Relaxed structures from a DFT study of the gas-phase abstraction Ni(tmeda)Cl2 + Cl → Ni(CH3N(CH2)CH2CH2N(CH3)CH3)Cl2 + HCl; tmeda: tetramethylethylenediamine

They can include metastable forms and fragments. Learned potentials proposed many of the starting structures.

The products' complex (6 C, 3 Cl, 16 H, 2 N and 1 Ni atoms, doublet), relaxed in ωB97X-D3(BJ):
28
pbc="F F F"
Ni 1.598 0.081 0.555
C -0.548 -2.702 1.134
H -0.015 -2.972 2.054
H -1.522 -3.213 1.113
H 0.073 -3.023 0.283
N -0.765 -1.265 1.109
C 0.035 -0.415 1.797
H 0.569 -0.852 2.647
H -0.369 0.591 1.945
H 0.395 2.828 2.225
C -1.527 -0.724 -0.005
H -2.024 0.199 0.328
H -2.314 -1.444 -0.272
C -0.659 -0.469 -1.241
H -0.128 -1.394 -1.506
H -1.316 -0.193 -2.087
N 0.36 0.576 -1.039
C 1.282 0.596 -2.194
H 0.74 0.859 -3.121
H 2.064 1.347 -2.015
H 1.754 -0.389 -2.3
C -0.252 1.909 -0.892
H -0.88 1.959 0.005
H -0.863 2.153 -1.78
H 0.542 2.655 -0.773
Cl 2.172 2.011 1.5
Cl 2.425 -1.872 -0.057
Cl -0.828 3.162 2.584

The reactants' complex (6 C, 3 Cl, 16 H, 2 N and 1 Ni atoms, doublet), relaxed in ωB97X-D3(BJ):
28
pbc="F F F"
Ni 1.487 -0.132 0.347
C 1.078 0.284 -2.573
H 0.452 0.652 -3.403
H 2.042 0.81 -2.587
H 1.257 -0.789 -2.68
N 0.404 0.56 -1.283
C 0.079 2.006 -1.276
H 0.997 2.584 -1.418
H -0.627 2.215 -2.098
H -0.353 2.314 -0.321
C -0.844 -0.234 -1.168
H -1.58 0.112 -1.915
H -0.589 -1.279 -1.386
C -1.403 -0.105 0.238
H -1.668 0.939 0.448
H -2.328 -0.699 0.338
N -0.395 -0.539 1.229
C -0.541 0.205 2.494
H 0.24 -0.126 3.189
H -0.402 1.277 2.311
H -1.537 0.019 2.934
C -0.531 -1.985 1.501
H 0.32 -2.316 2.107
H -1.478 -2.174 2.038
H -0.517 -2.547 0.562
Cl 1.824 -2.064 -0.661
Cl 1.958 1.889 1.024
Cl 2.655 -0.875 2.009
